Computed values

Q: What does LAK on r²SCAN geometries give for a Ga atom (bonded to 4 O; 2.88 Å from the defect) at interstitial H (charge -1; as a hydroxyl; nearest metals Zn at 2.4 Å, Ga at 2.6 Å, In at 2.6 Å, In at 2.7 Å and Ga at 2.9 Å) in low-density non-crystalline InGaZnO4 (mass density 5.24 g/cm³) (remark: such values missed their lab check; a learned potential made the glass; metals trap two of the electrons, and in HSE06 such forms are almost never as stable as charge +1; the sign means little, as η is near 1)?
A: The quadrupole coupling C_Q of ⁷¹Ga is 12.4 MHz.

Task: estimate the HSE result for a defect pair of carbon substituting for oxygen and germanium substituting for silicon in α-quartz silicon(IV) oxide (charge 0, spin 1, about C1 symmetry, nucleus: O with 2 Si at 1.61 to 1.62 Å, 2.78 Å from the atom with the most spin).
Answer: isotropic ¹⁷O hyperfine coupling a -2.04 MHz, axial ¹⁷O hyperfine coupling b (A∥ = a + 2b) -2.35 MHz, quadrupole coupling eQVzz/h of ¹⁷O -5.18 MHz, field-gradient asymmetry η 0.27, net spin on the atom (in its Voronoi cell) 0.030 electrons and net s spin on the atom (in its PAW sphere) 0.001 electrons